Simulation summary

formula & space group & system & functional & remark & result \\
\hline
amorphous In-Ga-Zn oxide (In:Ga:Zn = 5:1:3) & - & O atom (bonded to 3 Zn; to 1 In and 3 Zn without the defect; 2.00 Å from the defect) at interstitial H (charge -1; as a hydroxyl; nearest metals Zn at 2.4 Å, Zn at 2.5 Å, In at 2.7 Å, In at 3.0 Å and Zn at 3.1 Å) & LAK on r2SCAN geometries & such values missed their lab check; a learned potential made the glass; it may ionize in a larger cell; metals trap two of the electrons, and in HSE06 such forms are almost never as stable as charge +1 & ¹⁷O quadrupole coupling constant (C_Q) 3.63 MHz \\
amorphous phase of Hf2Si2O5N2 & - & reaction Si-O + HBr → Si-Br + H-O of one molecule with one Si-O bond, reacted state of one typical bond of 1.59 Å, first shell of 4 O around the attacked Si and 1 Si + 1 Hf around the departing O, whose bond angle is 129° & r2SCAN+rVV10 & a learned potential made the glass; other bonds change too; the molecule splits at another bond first; the attacked bond doesn't fully break & Si–O distance for the scissile bond (attacked to departing atom) 1.69 Å; d(Si–Br) between the attacked atom and the Br from the molecule 2.83 Å; distance d(Br–H) between the molecule's Br and the H being transferred 3.77 Å; distance of the transferred hydrogen atom from the leaving oxygen atom 0.98 Å \\
monoclinic hafnium oxide & P2_1/c & Sc–Sc defect pair (Sc_Hf–Sc_Hf), charge 0, atom: Sc with 6 O at 2.06 to 2.25 Å, part of the defect & HSE06 ΔSCF on r2SCAN geometries & such values missed their lab check, which had only other elements & Sc 2p BE shift referenced to the scandium-on-hafnium defect with charge -1 0.31 eV \\
solid Hf(C15H39N4Si3)(Me) (C15H39N4Si3 has SMILES C[Si](C)(C)[N-]CCN(CC[N-][Si](C)(C)C)CC[N-][Si](C)(C)C) & - & molecular crystal, space group Pbca, 8 formula units per primitive cell, hypothetical packing copied from the Zr analogue & r2SCAN+rVV10//rev-vdW-DF2 & the same calculation in rev-vdW-DF2 missed its lab check on differences between like compounds & energy of sublimation in the static-lattice approximation 124.5 kJ/mol; molar enthalpy of sublimation at T = 298 K, taken as the electronic sublimation energy minus 2RT 119.6 kJ/mol \\
reaction Hf(N(CH3)2)3Cp(g) + 1/2 Si2Cl6(g) → HfSi(s) + 4 C2H4(g) + 3 HCN(g) + 1/2 H2(g) + 3 HCl(g) & - & - & r2SCAN+rVV10//rev-vdW-DF2 & this method missed its lab check, putting depositions too far uphill & ΔE_elec of reaction 11.36 eV; reaction free energy at 200 °C with each gas at 1 bar 3.99 eV; reaction free energy at 300 °C with each gas at 1 bar 2.64 eV; reaction free energy at 400 °C with each gas at 1 bar 1.30 eV \\
amorphous indium gallium oxide with an atomic In:Ga ratio of 1:5 & - & O atom (bonded to 2 In and 1 Ga; 3.28 Å from the defect) at an O vacancy (charge 0; the missing O was bonded to 1 In and 2 Ga; nearest metals Ga at 1.3 Å, Ga at 1.8 Å, In at 2.4 Å, Ga at 3.3 Å and Ga at 3.6 Å) & LAK on r2SCAN geometries & such values missed their lab check; a learned potential made the glass & ¹⁷O quadrupole coupling constant (C_Q) 4.11 MHz \\
monoclinic IGZO (InGaZnO4) & P2/m & Li–F defect pair (Li_Zn–F_i), ordered-cation model, N↑ − N↓ equivalent to 1 μB at q = -1 and 0 μB at q = -2 & r2SCAN + one-dimensional multiphonon theory with HSE06 coupling & the pair isn't bound at some charges; from an extrapolated curve; near or past the s-wave limit, so it only shows fast capture; depends on where the coupling is taken; such values missed their lab check badly, and real capture can be far faster & direct nonradiative multiphonon hole capture cross section at T = 300 K, initial charge state -2 3.5e-12 cm² \\
Ge(111), with one H on each top Ge atom & - & etch step (*Ge)GeCl3 + HCl(g) → *GeH + GeCl4(g) (HCl breaking the last Ge-Ge back bond), 1.25 nm² cell & HSE06-D3(BJ)//r2SCAN+rVV10 & its k-points omit Γ, so the gap may be too wide & position of the slab's lowest empty electronic level after the step and loss of any gaseous product (vacuum level set to zero) -3.05 eV \\
β-Ga2O3 & C2/m & Hg on Ga's site, charge 0, spin 1/2, on the Ga site with 6 O at a mean 2.00 Å, about C1 symmetry, nucleus: O with 2 Ga at 1.82 Å and 1 Hg at 2.10 Å, 2.1 Å from the atom with the most spin & HSE06 & - & principal component of A(¹⁷O) with the smallest absolute value -41.8 MHz; ¹⁷O principal hyperfine coupling constant (middle by magnitude) -42.2 MHz; ¹⁷O principal hyperfine coupling constant (largest in magnitude) -109 MHz; core correction A_1c to the ¹⁷O Fermi-contact hyperfine coupling 18.1 MHz \\
H-covered 4H-SiC(0001) face (H:Si = 1:1 in the top layer) after 6.1 H per nm² are replaced by Br & - & removal of one surface atom as CBr4(g), simulation cell with a 0.98 nm² cross-section parallel to the surface & HSE06//r2SCAN+rVV10 & not checked against measurements; an upper bound; on the hexagonally stacked one of this polytype's two terraces & energy required for removal at the least strongly held site found, any ligands being taken from the surface 13.66 eV \\
TaN & P-62m & interstitial C, another low site, C takes a site of N and pushes that atom out, C next to 5 Ta, host N displaced off the lattice sites, 0.02 Å from the nearest ideal N site, displaced host atom 3.9 Å away & PBEsol on rescaled r2SCAN geometries & not checked against measurements; the lowest interstitial has a host atom off its site, which may take a high barrier to reach & relative energy above the r2SCAN lowest-energy site, where C has 5 Ta nearest neighbors and host N atoms are relaxed off their lattice sites, no ZPE 0.05 eV \\
ruthenium (10-10) surface, bare before adsorption, with 4.4 × 10¹⁴ N atoms/cm² adsorbed & - & reaction N(g) → N(surface), simulation cell with a 0.92 nm² cross-section parallel to the surface & RPBE//r2SCAN+rVV10 & r2SCAN+rVV10 missed its lab check; r2SCAN+rVV10's magnetism here may be an artefact & mean reaction energy between zero coverage and this coverage -5.40 eV \\
sublimation Fe2(C4H14NSi2)4(s) → Fe2(C4H14NSi2)4(g) (C4H14NSi2 has SMILES C[SiH](C)[N-][SiH](C)C) & - & molecular crystal, sp. gr. P-1, Z(primitive) = 1 & rev-vdW-DF2 & this method missed its lab check on differences between like compounds; probably too high, as the crystal has no thermal expansion or disorder; the crystal's bond lengths may be wrong, to judge by measurements & Δ_subS at 298 K and 1 bar 282 J/(mol K) \\
wurtzite AlN & P63mc & Ga on Al's site next to Si on Al's site, charge -1, atom: N with 1 Si at 1.68 Å, 2 Al at 1.88 Å and 1 Ga at 2.18 Å, 1.7 Å from the defect & r2SCAN ΔSCF & such values missed their lab check & N 1s XPS chemical shift relative to the defect-free host -1.00 eV; initial-state contribution to the N 1s core-level shift relative to the perfect crystal -0.74 eV; screening contribution to the N 1s binding-energy shift with respect to the pristine crystal -0.26 eV \\
SiF2I2* ⟶ SiF2I* + I* on the Si-terminated ZrSi2(021) surface (c < a < b) & - & - & harmonic transition-state theory on RPBE//rev-vdW-DF2 & the saddle has no imaginary mode on a rigid slab; the saddle is mainly another motion than the bond's breaking; the reactant is unbound in this method, so this means little & lg(k_fwd/s⁻¹) at 200 °C 10.3; lg(k_fwd/s⁻¹) at 300 °C 10.6; lg(k_fwd/s⁻¹) at 400 °C 10.9 \\
perovskite SrHfO3 with 2 K for Sr and 1 O vacancy in 8 formula units & - & lowest arrangement found, stress-free, space group Pm, pseudocubic axes a ≤ b ≤ c & LDA & the same calculation in r2SCAN+rVV10 missed its lab check & soft-mode wavenumber along a 76 cm⁻¹; soft-mode wavenumber along b 95 cm⁻¹; c-axis soft-mode frequency 239 cm⁻¹; soft-mode dielectric strength normalised to the sum over all polar phonons (E ∥ a) 0.12; soft-mode fraction of the ionic dielectric constant along b 0.14; fractional soft-mode contribution to ε_ion along c 0.17 \\
clean Y2O3(111) surface of the bixbyite phase & - & reaction YCl3(py)* + 3 H* (on O) → Y vacancy holding 3 H + YCl3(py)(g) (py = pyridine) at a top Y atom (originally bonded to 5 O), simulation cell with a 1.94 nm² cross-section parallel to the surface & rev-vdW-DF2//r2SCAN+rVV10 & not checked against measurements; a state may be metastable & etch product desorption energy 5.91 eV \\
electron-induced gas-phase heterolytic cleavage of AsCl2(NiPr2) to AsCl2⁻ and NiPr2⁺ with rearrangement of the cation & - & - & r2SCAN-D4//ωB97X-D3(BJ) & not checked against measurements; a ground state's spin is unsure & thermodynamic threshold energy at 0 K 5.42 eV \\
Se vacancy with one H atom added, near the a-Al2O3/ML-WSe2 interface & - & at a depth of 1.6 Å in single-layer WSe2 from interface 1 & HSE06+D3(BJ) & one site in one model; the passivant doesn't stay bonded at the defect; the defect moves or rebonds away from this site; its depth differs with its charge; this method missed its lab check & isotropic W-183 hyperfine coupling constant of the atom with the largest spin density, charge state 0 -16.1 MHz \\
alpha-quartz silica & P3_221 & Ir incorporated on the Si sublattice (Ir_Si), charge -1, spin 1, about C2 symmetry, nucleus: Si with 4 O at 1.60 to 1.63 Å, 3.03 Å from the atom with the most spin, mean of 2 alike & HSE06 & the isotropic part lacks core polarization & ²⁹Si principal hyperfine coupling constant (smallest in magnitude) 0.70 MHz; median-magnitude eigenvalue of A(²⁹Si) 1.04 MHz; largest-magnitude principal component of A(²⁹Si) -1.60 MHz \\
the reaction IrCl3* → IrCl2* + Cl* on Si-terminated IrSi(011) (axes b < a < c) precovered with 12.7 H per nm² & - & 1.57 nm² cell & harmonic transition-state theory on r2SCAN+rVV10//rev-vdW-DF2 & the same calculation in rev-vdW-DF2 missed its lab check on clean surfaces' barriers; the barrier may be too high, as the path starts above the reactants' lowest state; no saddle, and the path may rise further; may be too fast, as any rise to the separated fragments isn't counted & common logarithm of the reaction probability per surface collision from the gas phase at 300 °C, layer blocking not included 0.0 \\
the aqueous oxidation of the Si-Si bond of SiF3-SiH3 (a cluster model of silicon) by H2O2 with NH3 & - & 3 further explicit waters, etchant at 1 mol/L, its parts already together, an alternative to the lowest path found, multistep oxidation & r2SCAN-D4/SMD//B3LYP-D4 & this method missed its lab check & free energy of activation ΔG_act (25 °C, max. rise from reactants or any prior minimum) 31.1 kJ/mol \\
gaseous CFI2 & - & name: fluorodiiodomethyl radical & binary-encounter-Bethe (BEB) theory on G0W0 levels//ωB97X-D3(BJ) & not checked against measurements & rate coefficient for ionization by electron impact (Maxwell–Boltzmann distribution, k_BT_e = 2 eV) 6.2e-16 m³/s; rate coefficient for ionization by electron impact (Maxwell–Boltzmann distribution, k_BT_e = 3 eV) 4.4e-15 m³/s; rate coefficient for ionization by electron impact (Maxwell–Boltzmann distribution, k_BT_e = 5 eV) 2.5e-14 m³/s; rate coefficient for ionization by electron impact (Maxwell–Boltzmann distribution, k_BT_e = 10 eV) 1.1e-13 m³/s \\
bare non-crystalline Al2O3 & - & surface O atom (bonded to 2 Al, and to In of the adsorbate; 0.5 Å below the adsorbate-free surface's top heavy atom) beside intact adsorbed InMe3, adsorption density 0.90 nm⁻² & HSE06 ΔSCF on r2SCAN+rVV10 geometries & its lab check passed, but had no case like this; one small patch, and a learned potential made the glass; partly dissociated, with a bond stretched by over 18%; at best metastable, as a reacted form is lower & O 1s BE (vs. E_vac of the adsorbate-free surface, one-point calibration to experiment) 536.22 eV; O 1s core-level shift with respect to the substrate line -0.60 eV \\
a-In–Ga–Zn–O with cation ratio In:Ga:Zn = 3:1:1 & - & O atom (bonded to 3 In and 1 Zn; 3.68 Å from the defect) at an O vacancy with one H 3.9 Å away (charge +1; as H on metal; the missing O was bonded to 1 In and 3 Zn; the metals nearest to the vacant site are Zn at 2.0 Å, Zn at 2.1 Å, Zn at 2.4 Å, In at 2.5 Å and In at 3.0 Å) & r2SCAN & not checked against measurements; a learned potential made the glass; without the cell's charged background, about 0.2 eV higher per unit of positive charge; with the core hole its sign may differ & initial-state contribution to the O 1s binding energy shift from the average over O atoms in the defect-free film 0.03 eV; O 1s binding energy shift in the initial-state approximation, relative to the same atom without the defect 0.10 eV \\
SiF2 adsorbate on a Mo/Si-terminated (110) slab of tetragonal MoSi2 & - & - & detailed balance with unit sticking on optB88-vdW//rev-vdW-DF2 & the same calculation in rev-vdW-DF2 missed its lab check on binding energies & log10 of the thermal desorption rate constant k_des in s⁻¹ at 200 °C -4.9; log10 of the thermal desorption rate constant k_des in s⁻¹ at 300 °C -1.3; log10 of the thermal desorption rate constant k_des in s⁻¹ at 400 °C 1.3 \\
amorphous gallium zinc oxide with an atomic Ga:Zn ratio of 1:5 & - & O atom (bonded to 1 Ga and 2 Zn; 2.86 Å from the defect) at an O vacancy holding two H (charge +2; as one H on metal and a hydroxyl; the missing O was bonded to 4 Zn; nearest metals Zn at 1.9 Å, Zn at 1.9 Å, Zn at 2.3 Å, Zn at 2.9 Å and Zn at 3.1 Å) & HSE06 on r2SCAN geometries & such values missed their lab check; a learned potential made the glass & ¹⁷O quadrupole coupling constant (C_Q) 3.98 MHz \\
rutile SnO2 & P42/mnm & Si on Sn's site, net spin 1 μB at charge +1 and 0 μB at charge 0 & r2SCAN + one-dimensional multiphonon theory with HSE06 coupling & one charge would lose its carrier to a band; from an extrapolated curve; such values missed their lab check badly, and real capture can be far faster & direct nonradiative multiphonon hole capture cross section at T = 300 K, initial charge state 0 2.7e-17 cm² \\
(110)-oriented silicon with H termination (1 H per surface Si) & - & reaction Si-H* + Si2Cl6 → Si-Si(SiCl3)Cl2* + HCl (ligand exchange on a hydrogen-ended surface; SiCl3 = trichlorosilyl), calculated in a cell of 1.25 square nanometers & HSE06-D3(BJ)//r2SCAN+rVV10 & its k-points omit Γ, so the gap may be too wide & calculated energy gap of the unreacted thin slab including surface states 2.51 eV; vacuum-referenced highest occupied level of the unreacted slab -5.53 eV; energy of the slab's lowest unoccupied state relative to the vacuum level before reaction -3.02 eV; calculated E_gap (thin slab, incl. surface states, TS) 2.32 eV; calculated thin-slab band gap including surface states after the reaction and removal of any gaseous product 2.48 eV; position of the slab's highest filled level on the vacuum scale following the reaction and release of any volatile product -6.04 eV \\
the aqueous equilibrium [ScF3(H2O)3] ⇌ [ScF3(OH)(H2O)2]⁻ + H⁺ & - & - & ωB97M-V/C-PCM//B3LYP-D4 with no outer waters and a literature proton hydration energy & the same calculation in ωB97M-V/SMD missed its lab check & −log K_a at 25 °C 8.3 \\
beta-Si3N4 & P63/m & C on Si's site next to Hf on Si's site, charge +1, spin 1/2, about C1 symmetry, nucleus: Si with 4 N at 1.73 Å, 1.73 Å from the atom with the most spin & PBEsol on HSE06 geometries & - & local spin population from Voronoi analysis 0.009 electrons \\
amorphous In-Ga oxide (In:Ga = 1:2) & - & Ga atom (bonded to 4 O; to 5 O without the defect; 2.52 Å from the defect) at an O vacancy holding one H (charge +1; as H on metal; the missing O was bonded to 1 In and 2 Ga; nearest metals Ga at 1.9 Å, In at 2.3 Å, Ga at 2.5 Å, Ga at 2.8 Å and Ga at 3.5 Å) & HSE06 on r2SCAN geometries & such values missed their lab check; a learned potential made the glass & nuclear quadrupole coupling constant C_Q of ⁷¹Ga 32.4 MHz \\